Computed values

Al on Ti's site in tetragonal SrTiO3 [I4/mcm] (charge 0, spin 1/2, about C1 symmetry, nucleus: Sr with 12 O at 2.65 to 2.86 Å, 2.79 Å from the atom with the most spin, mean of 2 alike) was studied in DFT-HSE06 (remark: this charge is never the stable one; some of the distortion may be the host's own; the isotropic part lacks core polarization), where its ⁸⁷Sr principal hyperfine coupling constant of smallest magnitude equals 2.59 MHz, its intermediate-magnitude principal value of the ⁸⁷Sr hyperfine tensor equals 3.42 MHz and its largest-magnitude principal value of the ⁸⁷Sr hyperfine tensor equals 3.54 MHz.